a hydrogen-like model (on r²SCAN's band mass) run on ordered GaSb0.125As0.875 in F-43m, F interstitial defect (remark: a hydrogen-like estimate) finished: EA − EV = 0.03 eV, distance of the deepest charge transition level from the closer band edge = 0.03 eV
a hydrogen-like model (on r²SCAN+rVV10's band mass) run on Ca4Bi2O in I4/mmm, interstitial P (remark: a hydrogen-like estimate) finished: EA − EV = 0.01 eV, distance of the deepest charge transition level from the closer band edge = 0.01 eV
a hydrogen-like model (on r²SCAN's band mass) run on MgTa2N3 in P63/mcm, interstitial N (remark: a hydrogen-like estimate) finished: EA − EV = 0.00 eV, distance of the deepest charge transition level from the closer band edge = 0.00 eV
a hydrogen-like model (on r²SCAN+rVV10's band mass) run on Zn2TeSe in R3m, As on Se's site (remark: a hydrogen-like estimate) finished: EA − EV = 0.06 eV, distance of the deepest charge transition level from the closer band edge = 0.06 eV
r²SCAN, against HSE06's band edges run on Y3IrO6 in R-3, Ir-site Mg finished: EA − EV = 0.89 eV, distance of the deepest charge transition level from the closer band edge = 0.89 eV
a hydrogen-like model (on r²SCAN's band mass) run on BeZnGe2As4 in I-42m, Zn-site Ag (remark: a hydrogen-like estimate) finished: EA − EV = 0.02 eV, distance of the deepest charge transition level from the closer band edge = 0.02 eV
r²SCAN, against HSE06's band edges run on Lu2O2(O2) in C2/m, interstitial F finished: EA − EV = 0.98 eV, distance of the deepest charge transition level from the closer band edge = 0.98 eV
r²SCAN, against HSE06's band edges run on KSi2P3 in C2/c, Si-site In finished: EA − EV = 0.45 eV, distance of the deepest charge transition level from the closer band edge = 0.45 eV